Computed values

We ran rigid-ion Morse (force field) on ZrSnSiGeO8 [I-4m2] and found that its C44 is 43.15 GPa, its frequency of the highest optical mode at Γ in the computed cell is 1072 cm⁻¹, its Sn2SiGeO8–Zr2SiGeO8 mixing energy (I-4m2 endmembers as reference) is 17.73 meV atom⁻¹, its Hill-averaged Poisson ratio is 0.355, its vL (polycrystal) is 7.731 km/s and its transverse elastic wave velocity in the polycrystal is 3.665 km/s.

We ran DFT (r2SCAN) on the neutral In vacancy (V_In) (site 2 of 2) in Pd12In3Sb [No. 123] (32-atom supercell, elemental reference states) and found that its defect formation energy is 3.5 eV.

We ran DFT (PBEsol) on Fe2Ge [No. 189] and found that its N(E) within ~0.2 eV of EF is 0.665 states/eV per atom, its spin polarization near EF is -59.92 %, its Hill shear modulus is 54.83 GPa, its polycrystalline Young's modulus (Hill) is 149.4 GPa, its C11 is 287.1 GPa and its C12 is 184.0 GPa.

We ran TASK on Rb5Cl4I [No. 139] and found that its me* is 0.59 m0.